DFT results

Calculations on F5O7V6 (Amm2, no. 38) (Amm2 order with 43% unlike pairs) with r2SCAN (remark: doubtful: it includes the strain energy of another functional's geometry) yield an energy difference ΔE with respect to the Amm2 arrangement having 62% dissimilar-atom pairs of -44.74 meV/atom.